Q: What does WC give for Ca2NiAu3Ga4 intermetallic (P-4m2, No. 115) (biaxially strained by +1.2% in the (100) plane)?
A: The density of states N(E) averaged over approximately E_F ± 0.2 eV is 0.464 states/eV per atom.

Task: estimate the PBEsol+SOC result for Co9ZnGa2 intermetallic (P4/mmm, No. 123).
Answer: calculated electronic band gap 0.00 eV

Q: What does PBEsol give for a two-dimensional crystal of vanadium disulfide (VS2) (remark: doubtful)?
A: The density of states N(E) averaged over approximately E_F ± 0.2 eV is 0.735 states/eV per atom and the highest spin moment of any atom is 0.140 μ_B.

Q: What does r2SCAN give for the yttrium iridium sulfide Y6IrS12 (R-3, No. 148)?
A: The density of states N(E) averaged over approximately E_F ± 0.4 eV is 0.614 states/eV per atom and the spin polarization near E_F is -31.11 %.

Q: What does HISS give for Ti2Mo8AlNi intermetallic (P-1, No. 2) (under 3 GPa)?
A: The calculated electronic band gap is 0.00 eV.

Q: What does r2SCAN give for La2Zn3In5 (C2)?
A: The atomic volume is 24.2 Å3/atom.

Task: estimate the PBEsol+DMFT result for Ca2CrO3Br (P4/nmm) (remark: not the ground state).
Answer: maximum dynamically screened moment of a d shell in the paramagnetic state 2.853 μ_B and maximum equal-time d-shell moment 3.007 μ_B

Q: What does SCAN give for the strontium scandium sulfide SrScS2 (R-3m, No. 166) (using the CaScS2 cell parameters)?
A: The calculated electronic band gap is 0.00 eV.